Computed values

| Formula | Symmetry | Functional | Bulk modulus [GPa] |
|---|---|---|---|
| Ru₂NiAl₂ | I4mm | PET-OMat-S (machine-learned potential) | 192 |
| Cu₇Al₆ | R3̄m | DFT (PBEsol) | 129 |
| 9R-BaGeO3 | R-3m | rigid-ion Morse (force field) | 132 |
| Pb₂CN₂Br₂ | C2/m | PET-OMAD-S (machine-learned potential) | 33 |
| CrFePd5Pt | Amm2 | MACE-MPA-0 (machine-learned potential) | 175 |
| Cs₂SiH₆ | Fm3̄m | DFT (PBEsol) | 19 |
| ordered In₀.₂Al₀.₈As₀.₆Sb₀.₄ | Cm | DFT (PBEsol) | 61 |
| Y₂NiZn | Fm3̄m | DFT (PBEsol) | 80 |
| Zr6C4NO | C2/m | MACE-MPA-0 (machine-learned potential) | 249 |
| Cs2InCl5 | I4mm | SG4 | 8 |
| Ga₂AlPAs₂ | Imm2 | DFT (PBEsol) | 76 |
| CaLa2Te3 | P-3m1 | DFT (PBEsol) | 52 |